According to r²SCAN+rVV10, the reaction AsH2C(CH3)3(g) → AsHC(CH3)3* + H* (dissociative adsorption; AsHC(CH3)3 goes to the In atom and H to the P atom) at two top atoms that face each other across a trough (bare In and bare P) on pristine InP(110) (1.47 nm² surface cell) (remark: charges from the smooth valence density) has a transition-state Bader charge of the reacting indium atom of 0.86 e, a transition-state Bader charge of the reacting phosphorus atom of -0.71 e, a transition-state Bader charge of the reacting arsenic atom of 0.26 e and a transition-state Bader charge of the reacting hydrogen atom of 0.02 e.